Compound	Space group	System	Theory	E(lowest unoccupied d) − E_CBM (G₀W₀/HSE06) [eV]
NiAsO₃	P1	-	spin-polarised G₀W₀@HSE06	0.00
Cr₃Fe₂MgO₈	R3m	-	spin-polarised G₀W₀@HSE06	0.00
perovskite VMnO₃	-	-	spin-polarised G₀W₀@HSE06	0.00
SrV4O8	C2/m	-	spin-polarised G₀W₀@HSE06	0.00
spinel zinc ferrite	Fd3̄m	-	spin-polarised G₀W₀@HSE06	0.00
SrCrF4	I4/mcm	-	spin-polarised G₀W₀@HSE06	1.29
V₂MgO₅	Cmcm	-	spin-polarised G₀W₀@HSE06	0.00
Fe9O10	P-1	start: HSE06	spin-polarised G₀W₀@HSE06	0.00
V₂HfO₆	C2/m	-	spin-polarised G₀W₀@HSE06	0.00
VTi₃O₈	C222	-	spin-polarised G₀W₀@HSE06	0.00
Mn₃Li₂F₈	P1̄	-	spin-polarised G₀W₀@HSE06	2.53
Mn5O8	C2/m	-	spin-polarised G₀W₀@HSE06	0.00
Ni₉ZnO₁₀	P1̄	-	spin-polarised G₀W₀@HSE06	0.79
VIn₃O₆	R3̄	-	spin-polarised G₀W₀@HSE06	1.39
MnNiF₆	R3̄	-	spin-polarised G₀W₀@HSE06	0.00
FeO (iron(II) oxide)	C2/c	start: HSE06	spin-polarised G₀W₀@HSE06	1.17
O'3-sodium nickel oxide	-	-	spin-polarised G₀W₀@HSE06	0.00
SnVO4	I41md	start: HSE06	spin-polarised G₀W₀@HSE06	0.00
Ti₂CuO₅	C2/c	-	spin-polarised G₀W₀@HSE06	0.00
In2V2O7	Fd-3m	start: HSE06	spin-polarised G₀W₀@HSE06	0.27
VInO₃	Pnma	-	spin-polarised G₀W₀@HSE06	1.05
VMg₂O₃	C2/m	start: HSE06	spin-polarised G₀W₀@HSE06	1.33
CrAlFeO₄	Imma	-	spin-polarised G₀W₀@HSE06	0.00